We ran DFT-LDA on a neutral Na antisite on the Ag site (Na_{Ag}) in AgNa₂PO₄ (I4̄2m, tetragonal) (32-atom cell, from the pure elements) (remark: doubtful: it includes the strain energy of another functional's geometry) and found that its energy of formation is -3.16 eV.